Calculated properties

SD-Li2PO2N; DFT-r2SCAN; formation energy: -2.05 eV/atom
ScGe2 (Cmcm, No. 63); DFT-r2SCAN; formation energy: -0.57 eV/atom
InAlMoO6 (P321); r2SCAN+U; formation energy: -2.29 eV/atom
Mg6IrAl2 (P-62m, No. 189); DFT-r2SCAN; formation energy: -0.14 eV/atom
HfCu2P2 (P-3m1, No. 164); DFT-r2SCAN; formation energy: -0.71 eV/atom
WTeBr4 (I4); r2SCAN+D4; formation energy: -0.41 eV/atom
SeO2 (Ama2, No. 40); DFT-r2SCAN; formation energy: -0.69 eV/atom; vs experimental value: SeO2 (P42/mbc): formation enthalpy = -226.4 kJ/mol, or -0.7822 eV/atom (298 K, rotating-bomb calorimetry)
K2In2Al3F13 (P2/m, No. 10); r2SCAN+rVV10; formation energy: -3.32 eV/atom
La2MgSi2Te2 (R-3m, No. 166); DFT-r2SCAN; formation energy: -1.15 eV/atom
CsCuSe4 (P2_12_12_1, No. 19); r2SCAN+rVV10; formation energy: -0.51 eV/atom
RbAlSi2O6 (Cc); DFT-r2SCAN; formation energy: -3.00 eV/atom
CsBr2Cl (P2/m); r2SCAN+rVV10; formation energy: -1.19 eV/atom